DFT results

## an O vacancy near the interface of amorphous Al2O3 on amorphous In3GaZn2O8, 6.8 Å into the amorphous In3GaZn2O8 from interface 1, at a site bonded to 1 Ga + 1 In + 2 Zn
HSE06 results
remark: one site in one model; a metastable level; the glass itself may hold the carrier; includes a wider rearrangement of the stack; not converged with the cell's size; this method missed its lab check; includes rebonding
vertical trap level E_T − E_V(a-In3GaZn2O8) for charge +1 → 0: 2.78 eV
E_rel (q: +1 → 0, after the vertical transition): 0.70 eV
vertical trap level E_T − E_V(a-In3GaZn2O8) for charge 0 → +1: 1.05 eV
E_rel (q: 0 → +1, after the vertical transition): 1.04 eV
mass-weighted structural difference between the equilibrium geometries in charge states +1 and 0: 14.7 amu^½ Å

## interstitial oxygen near the interface between amorphous HfO2 and the underlying amorphous In3GaZn2O8, 1.8 Å into the amorphous In3GaZn2O8 from interface 1, bonded to 1 Hf + 1 In + 1 O at charge +2, bonded to 2 Hf + 1 Zn at charge -2
HSE06 results
remark: one site in one model; a metastable level; its depth differs with its charge; this method missed its lab check; includes rebonding
vertical trap level E_T − E_V(a-In3GaZn2O8) for charge -1 → -2: 2.81 eV
E_rel (q: -1 → -2, after the vertical transition): 1.58 eV
mass-weighted structural difference between the equilibrium geometries in charge states -1 and -2: 14.8 amu^½ Å